compound  system  method  M<sub>tot</sub> per cell [μB]  maximum site-projected spin moment [μB]
CaSb<sub>2</sub>F<sub>12</sub>  neutral fluorine vacancy (VF) (site 5 of 6) in a sheet, 30-atom cell  DFT-PBEsol  1  0.150